PdZn5 (space group P-62m), (10-10) surface, 12.2 Å film by DFT (PBEsol) -> surface energy σ 1.07 J m⁻²
Au2SnSb (space group R-3m, #166), (11-20) surface, 8.1-Å-thick slab by hybrid DFT (HSE06) (remark: doubtful: it includes the strain energy of another functional's geometry) -> surface energy σ 0.58 J m⁻²